crystal; system; method; remark; infrared intensity per cell for polarization perpendicular to the surface [km/mol]
clean (110) surface of molybdenum; "band of the rock of CH3 bonded to three Mo (the lower in wavenumber of 2 such; one mode per cell) at the reacting site after the step OMe* → O* + CH3* (earlier: OMe is adsorbed alone), 1.1 nm² cell"; rev-vdW-DF2; "not checked against measurements; the product may have lower forms"; 0.1
(101) surface of α-cristobalite SiO₂ with 4.9 Q³ silanols/nm²; "band of the Si-O stretch of O bonded to Hf and Si (mixed with the Hf-O stretch of O bonded to Hf and Si; one mode per cell) at the reacting site after the step O-HfCl3* + tBuOH → O-HfCl2(OtBu)* + HCl (earlier: HfCl4 binds at O-H and loses Cl as HCl), 1.6 nm² cell"; r²SCAN+rVV10; "not checked against measurements; the product may have lower forms"; 150
OH-terminated Si(111) (one OH per surface Si atom); band of the O-H stretch of hydrogen-bonded OH bonded to Si (2 modes per cell) at the reacting site after the step O-H* + MoO2Cl2 → O-MoO2Cl* + HCl, 1.2 nm² cell; rev-vdW-DF2; "not checked against measurements; an idealized termination; the product may have lower forms"; 91